Computed values

Formula  Case  Theory  Remark  Bond dissociation energy D_0 [eV]
the gas-phase dissociation RuCl4 → RuCl3 + Cl  -  CCSD(T)//ωB97X-D3(BJ)  not checked against measurements; a ground state's spin is unsure  2.40
gas-phase dissociation Zn(Me-amd) → Zn + Me-amd  Me-amd: N,N'-dimethylacetamidinato  ωB97M-V//ωB97X-D3(BJ)  not checked against measurements  1.12
the gas-phase dissociation Mo(iPr)Cl5 → MoCl5 + iPr  -  PBE0-D3(BJ)//ωB97X-D3(BJ)  not checked against measurements  0.42
the gas-phase dissociation Si(iBu)F2 → SiF2 + iBu  -  CCSD(T)//ωB97X-D3(BJ)  not checked against measurements  1.63
splitting of BrCl(g) into atomic bromine and atomic chlorine  -  ωB97M-V//ωB97X-D3(BJ)  not checked against measurements  2.16
unimolecular gas-phase decomposition of In(OAc)<sub>2</sub> to In(OAc) + OAc  -  ωB97M-V//ωB97X-D3(BJ)  not checked against measurements  2.18
gas-phase dissociation MoCl5(SMe) → MoCl5 + SMe  -  PBE0-D3(BJ)//ωB97X-D3(BJ)  not checked against measurements  0.85
the gas-phase dissociation ZrCp(NH2)2 → Zr(NH2)2 + Cp  -  ωB97M-V//ωB97X-D3(BJ)  not checked against measurements; a ground state's spin is unsure; spin-contaminated  4.60
the gas-phase dissociation OsO → Os + O  -  r²SCAN-D4//ωB97X-D3(BJ)  not checked against measurements; a ground state's spin is unsure; lacks the spin-orbit correction  5.59
the gas-phase dissociation HfO(OH)2 → HfO(OH) + OH  -  ωB97M-V//ωB97X-D3(BJ)  not checked against measurements  5.23
unimolecular gas-phase decomposition of As(SiH<sub>3</sub>)<sub>2</sub> to As(SiH<sub>3</sub>) + SiH<sub>3</sub>  -  CCSD(T)//ωB97X-D3(BJ)  not checked against measurements  2.59
unimolecular gas-phase decomposition of V(SH)<sub>2</sub> to V(SH) + SH  -  r²SCAN-D4//ωB97X-D3(BJ)  not checked against measurements  3.33
unimolecular decomposition of SeCl(NH<sub>2</sub>)(g) to Se(NH<sub>2</sub>)(g) and Cl(g)  -  PBE0-D3(BJ)//ωB97X-D3(BJ)  not checked against measurements  2.60
the gas-phase dissociation GeCl(OH)3 → Ge(OH)3 + Cl  -  CCSD(T)//ωB97X-D3(BJ)  not checked against measurements  4.18
gas-phase dissociation AlH2(OtBu) → AlH(OtBu) + H  -  r²SCAN-D4//ωB97X-D3(BJ)  not checked against measurements  3.39
gas-phase dissociation AsCl2(NEtMe) → AsCl2 + NEtMe  -  PBE0-D3(BJ)//ωB97X-D3(BJ)  not checked against measurements  2.44
gas-phase dissociation SiF2(NHMe) → SiF2 + NHMe  -  r²SCAN-D4//ωB97X-D3(BJ)  not checked against measurements  2.42
unimolecular decomposition of SiFCl<sub>2</sub>Br(g) to SiCl<sub>2</sub>Br(g) and F(g)  -  ωB97M-V//ωB97X-D3(BJ)  not checked against measurements  6.56
unimolecular decomposition of C<sub>6</sub>F<sub>6</sub>(g) to C<sub>6</sub>F<sub>5</sub>(g) and F(g)  parent molecule: hexafluorobenzene  B2GP-PLYP-D3(BJ)//ωB97X-D3(BJ)  not checked against measurements  5.21
unimolecular decomposition of AlBr<sub>3</sub>(CO)(g) to AlBr<sub>2</sub>(CO)(g) and Br(g)  -  r²SCAN-D4//ωB97X-D3(BJ)  not checked against measurements  4.09
unimolecular decomposition of RhOBr(g) to RhBr(g) and O(g)  -  PBE0-D3(BJ)//ωB97X-D3(BJ)  not checked against measurements  3.69
unimolecular gas-phase decomposition of SiF(OH) to SiF + OH  -  PBE0-D3(BJ)//ωB97X-D3(BJ)  not checked against measurements  5.32
the gas-phase dissociation BH(NEtMe) → BH + NEtMe  -  r²SCAN-D4//ωB97X-D3(BJ)  not checked against measurements  4.91
the gas-phase dissociation Ir(C2H4)2 → Ir(C2H4) + C2H4  -  PBE0-D3(BJ)//ωB97X-D3(BJ)  not checked against measurements  2.36